DFT (r2SCAN) predicts that a neutral Te-on-Pb antisite (site 1 of 5) in Pb5CdSe3Te3 [Pmm2] (24-atom cell) (remark: doubtful: the moment doesn't fit the electron count, so bands are partly filled on this k-mesh) has a net spin magnetization integrated over the cell of 0.546 Bohr magnetons and a highest spin moment of any atom of 0.180 Bohr magnetons.
mBJ predicts that a neutral As self-interstitial in Al5As3Se3 [Pm] (periodic cell with 33 atoms) has a net spin magnetization integrated over the cell of 1 Bohr magnetons and a highest spin moment of any atom of 0.317 Bohr magnetons.
r²SCAN+D4 gives a neutral Sr vacancy (site 1 of 2) in Sr5Cu2O8 [I4/mmm] (45-atom cell) a net spin magnetization integrated over the cell of 2 Bohr magnetons and a highest spin moment of any atom of 0.112 Bohr magnetons.
AM05 gives P substituting for C (6-fold site) in CsC [Pnma] (1 in 16) a net spin magnetization integrated over the cell of 1 Bohr magnetons and a highest spin moment of any atom of 0.360 Bohr magnetons.
DFT (PBEsol) gives a neutral Si vacancy defect (site 1 of 5) in SnSi5C6 [Cm] (periodic cell with 36 atoms) (remark: doubtful: the moment doesn't fit the electron count, so bands are partly filled on this k-mesh) a net spin magnetization integrated over the cell of 1.11 Bohr magnetons and a highest spin moment of any atom of 0.278 Bohr magnetons.
r²SCAN+rVV10 gives P replacing Se (site 2 of 6) in Cd2MgSe3 [Cm] (sublattice concentration 1/12) (remark: doubtful: the moment doesn't fit the electron count, so bands are partly filled on this k-mesh) a net spin magnetization integrated over the cell of 0.770 Bohr magnetons and a highest spin moment of any atom of 0.276 Bohr magnetons.
DFT (r2SCAN) predicts that Fe replacing Rh in Rh3Cr [Pm-3m] (sublattice concentration 1/24) (remark: doubtful: two programs disagree under PBEsol) has a net spin magnetization integrated over the cell of 17.87 Bohr magnetons and a highest spin moment of any atom of 3.322 Bohr magnetons.
DFT (PBEsol) predicts that Au replacing S (site 1 of 3) in hafnium trisulfide (HfS3) [P21/m] (sublattice concentration 1/24) (remark: doubtful) has a net spin magnetization integrated over the cell of 0.333 Bohr magnetons and a highest spin moment of any atom of 0.154 Bohr magnetons.
r²SCAN+rVV10 predicts that Ni replacing vanadium in NbVO4 [C2/c] (sublattice concentration 1/4) has a net spin magnetization integrated over the cell of 7 Bohr magnetons and a highest spin moment of any atom of 1.648 Bohr magnetons.
DFT (PBEsol) gives neutral F in an interstitial position in K4H2ClBr [P2/m] (periodic cell with 32 atoms) a net spin magnetization integrated over the cell of 1 Bohr magnetons.
r²SCAN+rVV10 predicts that In replacing Zn in ZnMnCs2F6 [Fm-3m] (sublattice concentration 1/4) (remark: doubtful: the run may have ended in a false, metastable or unconverged electronic or spin state) has a net spin magnetization integrated over the cell of 21 Bohr magnetons.
DFT (PBEsol) predicts that As substituting for P in H2MnPCO6 [C2/m] (1 in 4) has a net spin magnetization integrated over the cell of 20 Bohr magnetons and a highest spin moment of any atom of 4.311 Bohr magnetons.
SCAN0 gives neutral Cd on the Po site in cadmium polonide (CdPo) [F-43m] (periodic cell with 32 atoms) (remark: doubtful) a net spin magnetization integrated over the cell of 0.000 Bohr magnetons.
MS-B86bl predicts that Au replacing Mg in InAgMg2Se4 [I-42m] (doped with 10% gold) has a net spin magnetization integrated over the cell of 0.998 Bohr magnetons and a highest spin moment of any atom of 0.209 Bohr magnetons.
HSE12s predicts that a neutral Ir vacancy defect in IrVO5 [C2/c] (periodic cell with 28 atoms) has a net spin magnetization integrated over the cell of 3 Bohr magnetons and a highest spin moment of any atom of 1.279 Bohr magnetons.
DFT (r2SCAN) predicts that a neutral Sn vacancy in V2FeNiSn2 [I-42d] (24-atom cell) (remark: doubtful) has a net spin magnetization integrated over the cell of 2.098 Bohr magnetons and a highest spin moment of any atom of 2.795 Bohr magnetons.